Calculated properties

| crystal | space group | case | theory | remark | result |
|---|---|---|---|---|---|
| H at the fcc Cu Σ13(510)[001] STGB | - | 1.02 solutes per nm² of boundary | DFT (PBEsol) | the same calculation in r2SCAN missed its lab check | segregation energy from its most stable site in bulk Cu (negative if bound) (most stable site) -0.28 eV |
| diffusion of the Si self-interstitial along the coincidence interface of tetragonal MoSi2(110) with two sheets of graphene | - | 4:13 coincidence cell, 13.9° rotation, graphene strained 2.1% and 1.8% | r2SCAN+rVV10 | the same calculation in r2SCAN missed its lab check; an idealized interface | migration barrier in the easiest direction minus the bulk's, plus the segregation energy -3.47 eV |
| bilayer of WSSe (S-W-Se from the bottom) on WSSe (Se-W-S from the bottom) midway between AbA BcB and AbA CaC stacking | - | layers pressed together at 1 GPa, registry given from bottom to top, anions as capital letters | DFT-LDA | not checked against measurements | energy (enthalpy) relative to AbA BcB stacking 26.57 meV per unit cell; interlayer spacing between the facing atomic planes 2.912 Å |
| Ga vacancy near the HfO2/GaN(0001) interface | - | GaN side of interface 1, the Ga-face (0001) of GaN facing HfO2, 3.5 Å in, 4 N neighbours | HSE06 hybrid DFT | one site in one model; the defect moves or rebonds away from this site | net spin moment (charge state +3) 0.00 μB; shortest distance across the vacancy, N-N (charge state +3) 1.31 Å |
| Si2H6 adsorbed on Ru(10-15) precovered with 1.8 acac per nm² | - | 1.69 nm² cell, acac: acetylacetonate | rev-vdW-DF2 | this method missed its lab check on clean surfaces; an adsorbed state may be short-lived; only a state on top of the layer, and a chemisorbed one may have been missed; it may split as it lands | adsorption energy (negative if bound) -0.34 eV |
| reaction SiH4* → SiH3* + H* on Si-terminated TaSi2(10-12) precovered with 3.9 N(CH3)2 per nm² | - | simulation cell of 1.53 nm² in the surface plane | harmonic transition-state theory on optB88-vdW//rev-vdW-DF2 | the same calculation in rev-vdW-DF2 missed its lab check on clean surfaces' barriers; the surface itself rearranges; the layer rearranges into a higher form than its reference, and a lower one may exist | log10 of the backward rate constant in s⁻¹ (300 °C, per site at unit coverages) 7.8 |
| a shorted capacitor of polar (Pca21) Hf0.5Zr0.5O2 (111) between Ir(111) electrodes | - | 6 cation planes thick, ordered alloy, fcc Ir strained to fit the film, abrupt single-domain model, polarization counted from cubic fluorite, polarized from bottom to top, with one O vacancy just above cation plane 4 from the bottom (by its place in the cubic fluorite), on a site that is fourfold in the bulk, one per 45 Å², neutral cell | spin-polarized r2SCAN+rVV10 on geometries relaxed without spin | not checked against measurements | vacancy formation energy (relative to O2 at 0 K, uncorrected) 6.24 eV |
| cubic Si | Fd-3m | Mo_i at the undissociated 60° dislocation core, Burgers vector 1/2⟨110⟩, line along ⟨110⟩, glide plane (111), core structure: glide set, with a 5/7 ring and its core atoms paired along the line, one defect per 15.4 Å of line | HSE06 on r2SCAN geometries | the same calculation in r2SCAN missed its lab check | binding energy to the dislocation (positive if they attract, Fermi level 0.23 eV above the valence band) 0.51 eV; binding energy to the dislocation (positive if they attract, Fermi level 0.73 eV above the valence band) 0.37 eV |
| 4H-SiC | - | Se atom occupying a C lattice site, 4H phase, q = +2, C lattice site with 4 C–Si distances of 1.89 Å | r2SCAN meta-GGA | - | Bader charge of Si (mean over 3 atoms 2.2 Å from the defect's centre) 2.69 e; Bader charge of Si (one atom 2.3 Å from the defect's centre) 2.71 e; Bader charge of C (mean over 9 atoms 3.1 Å from the defect's centre) -2.73 e; Bader charge of C (mean over 3 atoms 3.2 Å from the defect's centre) -2.72 e; Bader charge of Si (one atom 3.2 Å from the defect's centre) 2.73 e |
| In-Ga-Zn oxide (amorphous, 5:1:6 metal atomic ratio) | - | Zn atom (bonded to 4 O; 2.93 Å from the defect) at interstitial H (charge -1; as a hydroxyl; nearest metals In at 2.6 Å, In at 2.6 Å, In at 2.6 Å, Ga at 2.7 Å and Zn at 2.9 Å) | HSE06 on r2SCAN geometries | such values missed their lab check; a learned potential made the glass; it may ionize in a larger cell; metals trap two of the electrons, and in HSE06 such forms are almost never as stable as charge +1; includes a lasting rearrangement of the glass | quadrupole coupling C_Q of ⁶⁷Zn 25.8 MHz |
| GaN | - | Hg atom occupying a Ga lattice site, charge 0, spin 1/2, about Cs symmetry, nucleus: N with 3 Ga at 1.94 to 1.95 Å and 1 Hg at 2.32 Å, with the most spin | PBEsol on HSE06 geometries | - | isotropic ¹⁴N hyperfine coupling a 11.3 MHz; axial ¹⁴N hyperfine coupling b (A∥ = a + 2b) 15.7 MHz; quadrupole coupling eQVzz/h of ¹⁴N 2.10 MHz; net spin on the atom (in its Voronoi cell) 0.328 electrons |
| CCH2CHCC_ads on iridium (100) | - | - | rev-vdW-DF2 | this method missed its lab check | formation energy (against CH4(g) and H2(g)) 4.40 eV |
| amorphous indium gallium oxide with an atomic In:Ga ratio of 2:1 | - | Ga atom (bonded to 4 O; 3.60 Å from the defect) at an O vacancy holding one H (charge +1; as H on metal; the missing O was bonded to 4 In; nearest metals In at 2.2 Å, In at 2.2 Å, In at 2.5 Å, In at 2.6 Å and Ga at 3.6 Å) | LAK on r2SCAN geometries | such values missed their lab check; a learned potential made the glass | quadrupole coupling C_Q of ⁷¹Ga 8.5 MHz |
| hexagonal Ti5Si3 | P6_3/mcm | Mn5Si3-type, uniaxial tension along [10-10], other stress components relaxed | r2SCAN meta-GGA | past the first instability in r2SCAN | true tensile stress (at 20% tensile strain) 29.4 GPa; true tensile stress (at 22.5% tensile strain) 30.5 GPa; true tensile stress (at 25% tensile strain) 31.0 GPa; true tensile stress (at 27.5% tensile strain) 31.0 GPa; true tensile stress (at 30% tensile strain) 20.1 GPa |
| Si–H oxidation reaction between SiH(OH)2-H and H2O2 in water | - | 3 addl. explicit H2O, 1 M etchant, alt. path (not lowest found), stepwise oxidation | ωB97M-V/SMD//B3LYP-D4 | this method missed its lab check; probably too high, as this functional overestimates saddles with a long O-O bond | Gibbs energy barrier at 25 °C (largest rise from the reactants or any minimum reached first) 131.6 kJ/mol |
| m-HfO2 | - | Si–La defect pair (Si_Hf–La_Hf), charge 0, spin 1/2, about C1 symmetry, nucleus: Hf with 7 O at 2.04 to 2.23 Å, 2.17 Å from the atom with the most spin | HSE06 hybrid DFT | a lower, rearranged state exists; the isotropic part lacks core polarization | isotropic ¹⁷⁷Hf hyperfine coupling a -10.1 MHz; axial ¹⁷⁷Hf hyperfine coupling b (A∥ = a + 2b) -0.52 MHz |
| aqueous cleavage of the Zn-O bond of Zn(OH)(H2O)2-OSn(OH)3 (a cluster model of an oxide of In, Ga, Zn or Sn, such as IGZO or ITO) by water | - | 3 extra explicit H2O, pure water, hydrolysis reaction | ωB97M-V/SMD//B3LYP-D4 | this method missed its lab check; includes the metal's uptake of water; the metal may hold too few waters; forms with a further bridge, which can be much lower, were left out | Gibbs energy of the reactant complex relative to the separated reactants (25 °C) -102.5 kJ/mol; Gibbs energy of the transition state relative to the separated reactants (Zn-O breaks, 25 °C) -69.7 kJ/mol; Gibbs energy of the product complex relative to the separated reactants (25 °C) -70.3 kJ/mol |
| the gas-phase dissociative electron attachment e⁻ + ScCp2(SH) → ScCp(SH)⁻ + Cp | - | - | B2GP-PLYP-D3(BJ)//ωB97X-D3(BJ) | not checked against measurements; a ground state's spin is unsure | thermochemical threshold energy at 0 K 3.88 eV |
| amorphous indium zinc oxide with an atomic In:Zn ratio of 1:5 | - | Zn atom (bonded to 5 O at 2.05 to 2.19 Å), pristine, quenched model 4 | r2SCAN with semicore states | such values missed their lab check; a learned potential made the glass | quadrupole coupling C_Q of ⁶⁷Zn 9.7 MHz |
| bixbyite In2O3 | Ia-3 | As atom occupying an O lattice site, charge +2, spin 1/2, about C1 symmetry, nucleus: As with 1 O at 1.79 Å and 3 In at 2.43 to 2.76 Å, part of the defect and with the most spin | HSE06 hybrid DFT | this charge is never the stable one; the isotropic part lacks core polarization; in a test radical the isotropic part was over 25% off the all-electron value | principal ⁷⁵As hyperfine value (smallest in size) -260 MHz; principal ⁷⁵As hyperfine value (middle in size) -271 MHz; principal ⁷⁵As hyperfine value (largest in size) 411 MHz |
| cubic Fe | Im-3m | (100) cleavage with Sb replacing Fe atoms at the fracture plane, Sb coverage 3.22 atoms nm⁻² or 1 per 4 primitive 1×1 cells, no net cell charge, cleavage through a 1.39 Å interlayer gap | RPBE on rescaled PBEsol geometries | not checked against measurements | change in the rigid work of separation per Sb atom (from the pure crystal's) -1.84 eV; peak traction (in rigid separation, estimated at PBEsol's peak opening) 24.8 GPa; relative change in the peak traction (from the pure crystal's, estimated at PBEsol's peak opening) -17.9 % |
| cubic ScAl | Pm-3m | free-standing [100] NW (diameter 0.6 nm), longitudinal transport at 300 K, one 5-atom Al3Sc2 unit per period | PBEsol on rescaled r2SCAN geometries | not checked against measurements; functionals differ widely on its moments | ballistic conductance (Fermi level shifted by -0.2 eV) 0.425 G₀; ballistic conductance (Fermi level shifted by -0.1 eV) 2.12 G₀; ballistic conductance (Fermi level shifted by +0.1 eV) 2.16 G₀; ballistic conductance (Fermi level shifted by +0.2 eV) 2.95 G₀ |
| α-cristobalite SiO2(101) with 4.9 single silanols per nm² | - | band of the Si-O stretch of OH bonded to Si (mixed with the motion of the slab's own bonds; 2 modes per cell) at the reacting site before the step O-HfCl3* + tBuOH → O-HfCl2(OtBu)* + HCl (earlier: HfCl4 binds at O-H and loses Cl as HCl), 1.6 nm² cell | r2SCAN+rVV10 | such values missed their lab check in r2SCAN+rVV10 | harmonic wavenumber of the band's lowest mode 967 cm-1; harmonic wavenumber of the band's highest mode 988 cm-1; harmonic wavenumber (as seen by a field normal to the surface) 973 cm-1; harmonic wavenumber (as seen by a field parallel to the surface) 983 cm-1 |
| pyridine adsorbed on GaAs(100)-(2×2), ending in As-S pairs | - | adsorbed without dissociation, 0.78/nm² | RPBE-D3//r2SCAN+rVV10 | not checked against measurements | adsorption energy (negative if bound) -0.69 eV |